DFT results

| Compound | Space group | Case | Method | Remark | Result |
|---|---|---|---|---|---|
| tantalum(III) nitride | No. 189 | B bound to the Ta vacancy, energetically most favorable Ta site, B adjacent to 2 N | r²SCAN | rough, from a coarse k-mesh | V_rel -4.0 Å^3 |
| bare (110) surface of GaSb | - | etch step HF(g) → F (on 1 Ga) + H (on 1 Sb) (HF splitting its H-F bond, starting over Ga and Sb), simulation cell of 1.58 nm² | r2SCAN+rVV10 | its k-points omit Γ, so the gap may be too wide | calculated initial thin-slab band gap including surface states 1.33 eV; calculated band gap of the thin slab at the transition state, including surface states 1.25 eV; calculated E_g of the thin slab with adsorbed products, surface states included 1.25 eV |
| Al2O3 on Ge(001) | - | Al atom (bonded to 5 O at 1.76 to 2.08 Å; 3.6 Å from the defect's centre; 4.5 Å into the amorphous Al2O3 from the interface) at an O vacancy (charge +2; 3.5 Å into the amorphous Al2O3 from the interface) in a stack | PBEsol ΔSCF on HSE06 geometries | atoms' shifts narrowly missed their lab check; one small model of the interface; includes a wider rearrangement of the stack; the frozen core made Al's shifts 12% off in test molecules | Al 2p core-level shift with respect to the mean binding energy in the interior of a-Al2O3 without the defect 1.02 eV; initial-state (IS) core-level shift ΔE_IS of Al 2p, with the mean binding energy inside the defect-free amorphous Al2O3 taken as zero 1.09 eV; core-hole relaxation contribution to the Al 2p chemical shift vs. the defect-free a-Al2O3 interior average -0.07 eV |
| Te-substituted BAs (F-43m, As-site dopant fraction 3.12%, dopant concentration 1.1×10²¹ cm⁻³) | - | non-SOC calculation, ordered array of neutral impurities, host at its undoped r2SCAN lattice constants | r²SCAN | the same calculation in HSE06 missed its lab check | E_F − E_VBM 1.617 eV; electron optical effective mass 0.377 m_0; bare plasma energy 2.04 eV |